First-principles data

compound & space group & theory & result \\
\hline
LaCuBi₂ & No. 129 & r²SCAN & density 9.59 g/cm³; energy above competing phases 22 meV/atom; cohesive energy 3.73 eV/atom; states at Fermi level 0.30 per eV per atom \\
PbNbS₂ & No. 156 & r²SCAN & density 6.81 g/cm³; energy above competing phases 38 meV/atom; cohesive energy 4.80 eV/atom; states at Fermi level 0.39 per eV per atom \\
Na9Li19Si7O28 & P1 & r²SCAN & density 2.52 g/cm³ \\
Gd₂PtAl₆Ge₄ & No. 166 & r²SCAN & density 6.11 g/cm³; energy above competing phases -3 meV/atom; cohesive energy 4.55 eV/atom; states at Fermi level 0.21 per eV per atom \\
MgHg & Pm-3m & r²SCAN & density 9.09 g/cm³; energy above competing phases -28 meV/atom; cohesive energy 1.31 eV/atom; states at Fermi level 0.31 per eV per atom \\
lithium orthotantalate (Li₃TaO₄) & No. 13 & r²SCAN+rVV10 & density 6.00 g/cm³; energy above competing phases -27 meV/atom; cohesive energy 5.82 eV/atom \\
Pt₅AgP & No. 123 & r²SCAN+rVV10 & density 17.24 g/cm³; energy above competing phases 24 meV/atom; cohesive energy 5.55 eV/atom; states at Fermi level 0.72 per eV per atom \\
LaNi2Bi2 & P4/nmm & r²SCAN & density 10.16 g/cm³; energy above competing phases 99 meV/atom; cohesive energy 3.98 eV/atom; states at Fermi level 0.42 per eV per atom \\
Ca3PN & Pnma & r²SCAN+rVV10 & density 2.66 g/cm³; energy above competing phases -114 meV/atom; cohesive energy 4.28 eV/atom \\
Pt₂In₃ & No. 164 & GGA-PBE & density 11.75 g/cm³; energy above competing phases 15 meV/atom; cohesive energy 4.07 eV/atom; states at Fermi level 0.24 per eV per atom \\
CaPd₃ & No. 115 & r²SCAN & density 8.29 g/cm³; energy above competing phases 21 meV/atom; cohesive energy 4.15 eV/atom; states at Fermi level 0.47 per eV per atom \\
Na₃Dy₅Cl₁₈ & No. 143 & r²SCAN+rVV10 & density 4.37 g/cm³; energy above competing phases 12 meV/atom \\
Cr2TcRu3Ge2 & Pmmm & GGA-PBEsol & density 10.31 g/cm³; states at Fermi level 0.73 per eV per atom \\
YBi₂O₄Br & No. 123 & r²SCAN+rVV10 & density 7.90 g/cm³; energy above competing phases -83 meV/atom; cohesive energy 5.02 eV/atom \\
ScOsP & No. 189 & r²SCAN & density 9.86 g/cm³; energy above competing phases 38 meV/atom; cohesive energy 6.27 eV/atom; states at Fermi level 0.31 per eV per atom \\
GdY₂Zn₃ & No. 164 & r²SCAN & density 6.46 g/cm³; energy above competing phases 3 meV/atom; cohesive energy 3.15 eV/atom; states at Fermi level 0.72 per eV per atom \\